hydroxylated anatase TiO2(001), with 4.7 terminal OH per nm², after adsorbing 6.2 HF per nm², 1.28 nm² cell / HSE06//r2SCAN+rVV10 (remark: a rebuilt layer, which a real surface needn't reach) / change in the vacuum level from the unmodified surface, with potentials aligned deep in the slab -0.52 eV
Ir(111), with a quarter layer of O in fcc hollows (2×2), surface Ir atom (bonded to O and 9 Ir, and to Ge of the adsorbate; 1.1 Å below the adsorbate-free surface's top heavy atom; one of 2 alike) beside reacted GeH4 (split into GeH2 (on Ir) and 2 × H (on Ir)), coverage 0.98 per nm² / r2SCAN on r2SCAN+rVV10 geometries (remark: other products may be lower) / Ir Bader charge (ground state) 0.07 e / Bader charge on core-ionised Ir, counting the hole's positive charge -0.08 e
gaseous C2F3Cl, name: chlorotrifluoroethylene / CCSD(T)//ωB97X-D3(BJ) (remark: not checked against measurements) / vertical detachment energy of the anion 2.83 eV
amorphous SiO2 with 4.1 OH per nm², reaction O-H* + Hf(MeCp)2Me2 → O-Hf(MeCp)2Me* + CH4 (Hf(MeCp)2Me2 = dimethylbis(methylcyclopentadienyl)hafnium), 1.45 nm² cell / ωB97M-V//r2SCAN+rVV10 (remark: r2SCAN+rVV10 missed its lab check on barriers; one patch of a glass that a learned potential made; the slab has a lower form) / energy barrier with respect to the adsorbed state 0.65 eV / ΔE_TS (vs. separated reactants) -0.46 eV
the gas-phase ligand exchange In(CH3)3 + SiH2Cl2 → In(CH3)2Cl + SiH2ClCH3 / ωB97X-D3(BJ) / entropy change of the reaction at 298 K and 1 bar -5.6 J/(mol K) / ZPE correction to ΔH_rxn 4.5 kJ mol⁻¹
amorphous In-Ga-O with In:Ga = 1:5, Ga atom (bonded to 5 O; 3.95 Å from the defect) at interstitial H (charge -1; as a hydroxyl; nearest metals Ga at 2.6 Å, Ga at 2.6 Å, Ga at 2.7 Å, Ga at 2.8 Å and Ga at 2.8 Å) / DFT (r2SCAN) (remark: such values missed their lab check; a learned potential made the glass; metals trap two of the electrons, and in HSE06 such forms are almost never as stable as charge +1; includes a lasting rearrangement of the glass) / ⁷¹Ga quadrupolar coupling constant C_Q -22.9 MHz / EFG tensor asymmetry 0.22
gas-phase reaction Si(nPr)(OMe)3 → Si(OMe)3 + nPr / PBE0-D3(BJ) / Si-L bond length in the reactant (L = leaving ligand, bound through C) 1.853 Å / total Wiberg-Mayer bond index to the leaving ligand 0.82 / relaxed bond stiffness (inverse compliance) of the bond being cleaved 302 N/m / sum of Bader atomic charges over the leaving ligand in the reactant -0.69 e / vertical bond dissociation energy, electronic energy only 428 kJ mol⁻¹
C1 Nb1 (Fm-3m), cobalt diffusion by exchange with a vacancy, on Nb's site, paired with a vacancy of Nb / HSE06 on r2SCAN geometries (remark: not checked against measurements; a lower path may be missing; a hybrid on so coarse a k-mesh is unreliable in a metal; activation energies built on it missed their lab check) / migration energy for three-dimensional diffusion 4.03 eV